Simulation summary

In substituting for one Pd atom in the first layer of the Pd(100) surface by rev-vdW-DF2 -> z(In) − z(top atoms of clean surface) 0.22 Å, distance of In from the ideal lattice position 0.22 Å, d_min(In–Pd) 2.79 Å, QTAIM charge of In 0.65 e, greatest distance moved by a host atom 0.03 Å
In substituting for one W atom in the first layer of the W(100) surface by rev-vdW-DF2 -> z(In) − z(top atoms of clean surface) 0.53 Å, distance of In from the ideal lattice position 0.58 Å, d_min(In–W) 3.01 Å, QTAIM charge of In 0.05 e, greatest distance moved by a host atom 0.27 Å